BaRuO3 (P21/m) by HSEsol -> elastic Debye temperature 428.3 K
Ni7Ga3 intermetallic (C2/m, no. 12) by GGA-PBEsol -> elastic Debye temperature 431.4 K
Hf5C4O (Immm, no. 71) by GGA-PBEsol -> elastic Debye temperature 532.6 K
BeZn3S3Se (P3m1, no. 156) by GGA-PBEsol -> elastic Debye temperature 370.6 K
Sr2Ca3Pt2 (C2/m) by r²SCAN -> elastic Debye temperature 181.1 K
ZrTa2Ti3Sn3 intermetallic (Amm2, no. 38), at the lattice parameters of Hf2ZrTi3Sn3 by GGA-PBEsol -> elastic Debye temperature 225.8 K
AuAg4In intermetallic (Cmmm, no. 65) by GGA-PBEsol -> elastic Debye temperature 206.9 K
MoCo2Cu (I4/mmm) by GGA-PBEsol -> elastic Debye temperature 490.7 K
lutetium zinc germanide Lu2ZnGe2 (Immm, no. 71) by GGA-PBEsol -> elastic Debye temperature 275.7 K
MgAt2 (I-42d) by r²SCAN -> elastic Debye temperature 82.76 K
Pb4Sn2S3Se3 (Cm, no. 8) by GGA-PBEsol -> elastic Debye temperature 217.5 K
hafnium titanium selenide HfTi3Se8 (C2/m, no. 12) by GFN1-xTB (tight binding) (remark: doubtful: it relaxed to a cell whose proportions differ from the given one's by over 8%) -> elastic Debye temperature 304.9 K